{"formula": "Ru2TaLa", "sg": "P4/mmm, No. 123", "xc": "DFT (r2SCAN)", "average QTAIM charge of La [e]": 1.07, "average QTAIM charge of Ta [e]": 1.33, "average QTAIM charge of Ru [e]": -1.20}